Simulation summary

* gallium antimonide: HSE03 computed band gap 0.31 eV [experimental value: band gap 0.75 eV (zincblende, 300 K)]
* TaNbC (P3m1, no. 156): PBE computed band gap 0.00 eV